Calculated properties

formula  system  theory  remark  result
hydroxylated (101) face of α-cristobalite SiO₂ with 4.9 OH nm⁻² present as single silanols  band of the symmetric C-H stretch of CH3 bonded to N (2 modes per cell) at the reacting site after the step O-HfCl3* + Me2NNH2 → O-HfCl2(NHNMe2)* + HCl (earlier: HfCl4 binds at O-H and loses Cl as HCl), 1.6 nm² cell  r2SCAN+rVV10  such values missed their lab check in r2SCAN+rVV10; the product may have lower forms  harmonic wavenumber of the band's lowest mode 2989 cm-1; harmonic wavenumber of the band's highest mode 2994 cm-1
Mo(110) covered by half a monolayer of O in 3-fold hollow sites with (2×1) periodicity  band of the rock of CH3 bonded to Si (mixed with the antisymmetric Si-C stretch of CH3 bonded to Si; the 3rd highest in wavenumber of 3 such; 3 modes per cell) at the reacting site after the step SiMe3(NMe2) → SiMe3* + NMe2*, 1.1 nm² cell  r2SCAN+rVV10  such values missed their lab check in r2SCAN+rVV10; the product may have lower forms  harmonic wavenumber of the band's lowest mode 666 cm-1; harmonic wavenumber of the band's highest mode 687 cm-1
clean Al(111)  band of the antisymmetric C-H stretch of CH3 bonded to Si (4 modes per cell) at the reacting site after the step SiMe3* → SiMe2* + Me* (earlier: SiMe3(NMe2) dissociates at its bond to NMe2), 1.1 nm² cell  r2SCAN+rVV10  such values missed their lab check in r2SCAN+rVV10; the product may have lower forms  harmonic wavenumber of the band's lowest mode 3065 cm-1; harmonic wavenumber of the band's highest mode 3098 cm-1
amorphous Si3N4 with 4.3 NH2 and 4.3 NH per nm²  band of the scissor of NH2 bonded to Si (2 modes per cell) at the reacting site after the step N-H* + Hf(NMe2)4 → N-Hf(NMe2)3* + HNMe2, 1.2 nm² cell  r2SCAN+rVV10  such values missed their lab check in r2SCAN+rVV10; one small patch, and a learned potential made the glass; the product may have lower forms  harmonic wavenumber of the band's lowest mode 1537 cm-1; harmonic wavenumber of the band's highest mode 1564 cm-1; harmonic wavenumber (as seen by a field normal to the surface) 1549 cm-1; harmonic wavenumber (as seen by a field parallel to the surface) 1538 cm-1
clean Ru(0001)  band of the rock of CH3 bonded to N (mixed with the antisymmetric N-C stretch of CH3 bonded to N; the 3rd highest in wavenumber of 3 such; 2 modes per cell) at the reacting site before the step NMe2* + H* → HNMe2 (earlier: HNMe2 dissociates at a bond to H), 1.0 nm² cell  r2SCAN+rVV10  such values missed their lab check in r2SCAN+rVV10  harmonic wavenumber of the band's lowest mode 1040 cm-1; harmonic wavenumber of the band's highest mode 1065 cm-1
clean 2×1-reconstructed Si(001) surface  band of the bend of SnH bonded to three Si (2 modes per cell) at the reacting site after the step AsH3(g) → AsH2* + H* (at the two atoms of one dimer (bare Si and bare Sn)), 2.4 nm² cell  r2SCAN+rVV10  the product may have lower forms  harmonic wavenumber of the band's lowest mode 454 cm-1; harmonic wavenumber of the band's highest mode 460 cm-1
clean Rh(111)  band of the bend of CH bonded to two C and Rh (mixed with the C-C stretch of CH bonded to two C and Rh; the 3rd highest in wavenumber of 6 such; 2 modes per cell) at the reacting site after the step RuCp2 → Ru(C5H5)* + C5H5*, 1.0 nm² cell  r2SCAN+rVV10  such values missed their lab check in r2SCAN+rVV10; the product may have lower forms  harmonic wavenumber of the band's lowest mode 1042 cm-1; harmonic wavenumber of the band's highest mode 1052 cm-1
hydroxylated wz-ZnO(101̄0) (surface densities in nm⁻²: terminal OH 3.0, bridging OH 3.0, H₂O 3.0)  band of the Zn-O stretch of OH bonded to Zn (4 modes per cell), 1.3 nm² cell  r2SCAN+rVV10  such values missed their lab check in r2SCAN+rVV10  harmonic wavenumber of the band's lowest mode 472 cm-1; harmonic wavenumber of the band's highest mode 482 cm-1